HSE gives TaTl₂RbSe₄ (I-42m) a theoretical direct band gap of 2.936 eV and a hole conductivity effective mass (directional harmonic mean) of 0.531 m₀.

SevenNet-l3i5 (machine-learned potential) predicts that InCuBe₂Te₄ (I-42m) (remark: without LO-TO splitting) has a highest optical phonon frequency at Γ of 407 cm⁻¹.